First-principles data

formula  space group  system  method  cell volume per atom [Å^3/atom]
Ti2Nb3N5  P-6m2  +1.6% equibiaxial strain in (0001)  GGA-PBE  10.8
Al4AsP3  P-43m  +1.5% biaxial strain in the (111) plane  GGA-PBEsol  21.6
PbAlGeH  P3m1  -  DFT-LDA  17.7
CaYSbS  P4/mmm  -  SevenNet-0 (machine-learned potential)  27.6
Ti4NbN5  C2/m  -1% equibiaxial strain in (010)  GFN1-xTB (tight binding)  8.5
Mo2CuNiAl8  P4/mmm  -  r2SCAN meta-GGA  17.3
TaW2SnSe8  Pmm2  -  PBE+D3(BJ)  21.8
MnMo  Pm-3m  -  DFT-LDA  12.6
AuCu2Bi3  P-3m1  -  PW91  23.5
TaWSe4  P-3m1  -  PBE+D3(BJ)  20.6
MoReS4  Cm  -  DFT-LDA  16.6
Cs2AuInI6  P4/mmm  -  GGA-PBEsol  39.9